First-principles data

Compound  Symmetry  Functional  Shear modulus [GPa]  Young's modulus [GPa]
Ca₂AgO₃  P1̄  DFT-r2SCAN  53  136
Na₂LaTcO₆  P2₁  DFT-r2SCAN  35  92
Si₂OS₃  P3̄1m  DFT-r2SCAN  10  25
Ta₅Mo₄B₂  Cmmm  DFT-r2SCAN  111  291
G-phase Ti₆Ni₁₆Ge₇  -  DFT-r2SCAN  92  238
YSc6Se8  Immm  DFT-r2SCAN  48  120
KBa₄Bi₃O  I4/mcm  DFT-r2SCAN  17  42
Li₂HfMoO₆  R3  r2SCAN+U  75  185
CaAs2O6  P63/mcm  DFT-r2SCAN  65  167
LiVMoN₃  P6₃mc  DFT-r2SCAN  111  282
Li2NiSn  F-43m  DFT-r2SCAN  41  102
Cs₂SnSiTe₄  P2₁/c  r2SCAN+rVV10  8  20
SrCaZr₂O₆  Pmc2₁  DFT-r2SCAN  91  229
Si₃O₆I  C2/m  DFT-r2SCAN  21  57
KZn₄ScO₆  R3̄m  DFT-r2SCAN  54  143
chalcopyrite silver indium sulfide  I4̄2d  r2SCAN+rVV10  13  38